Simulation summary

Formula & System & Method & Remark & Result \\
\hline
an O vacancy near the interface of HfO2 on GaN(0001) & 3.3 Å into the amorphous HfO2 from interface 1, the Ga face, (0001), of GaN against HfO2, at a site bonded to 4 Hf & DFT (r2SCAN) & one site in one model; a metastable level in HSE06; not converged with the cell's size; the same calculation in HSE06 missed its lab check & defect transition level (+1/0) above E$_V$ of GaN 2.33 eV \\
oxygen vacancy near the interface of (0001)-oriented GaN with Al$_2$SiO$_5$ & 3.7 Å into the amorphous Al2SiO5 from interface 2, the N face, (000-1), of GaN against Al2SiO5, at a site bonded to 1 Al + 1 Si & TASK & one site in one model; a metastable level in HSE06; includes a wider rearrangement of the stack; not converged with the cell's size; the same calculation in HSE06 missed its lab check & defect transition level (+1/0) above E$_V$ of GaN 2.38 eV \\
H-decorated V_N near the interface between SiO$_2$ and the polar GaN surfaces & 1.3 Å into the GaN from interface 1, the Ga face, (0001), of GaN against SiO2 & hybrid DFT (HSE06) & one site in one model; the passivant doesn't stay bonded at the defect; includes a wider rearrangement of the stack; its depth differs with its charge; this method missed its lab check & defect transition level (+4/+2) above E$_V$ of GaN 1.43 eV \\
H_i near the interface of Al$_{0.5}$Ga$_{0.5}$N grown pseudomorphically on GaN(0001) & 5.1 Å into the GaN from interface 2, the N face, (000-1), of GaN against Al0.5Ga0.5N, bonded to 1 N at charge +1, bonded to 3 Ga at charge -1 & hybrid DFT (HSE06) & one site in one model; its depth differs with its charge; this method missed its lab check & defect transition level (+1/-1) above E$_V$ of GaN 2.93 eV; (+1/-1) charge transition level below the CBM of GaN 0.28 eV; defect transition level (+1/-1) above E$_V$ of Al$_{0.5}$Ga$_{0.5}$N 3.17 eV; (+1/-1) charge transition level below the CBM of Al$_{0.5}$Ga$_{0.5}$N 0.98 eV \\
V_O carrying 2 extra H atoms near the Al$_2$O$_3$/GaN(0001) heterointerface & 0.8 Å into the amorphous Al2O3 from interface 1, the Ga face, (0001), of GaN against Al2O3 & hybrid DFT (HSE06) & one site in one model; this method missed its lab check & defect transition level (+2/0) above E$_V$ of GaN 2.28 eV \\
an Al vacancy near the interface of pseudomorphic Al0.25Ga0.75N on GaN(0001) & 4.2 Å into the Al0.25Ga0.75N from interface 1, the Ga face, (0001), of GaN against Al0.25Ga0.75N, at a site bonded to 4 N & DFT (r2SCAN) & one site in one model; a metastable level in HSE06; the defect moves or rebonds away from this site; the same calculation in HSE06 missed its lab check & defect transition level (+3/0) above E$_V$ of GaN 0.16 eV \\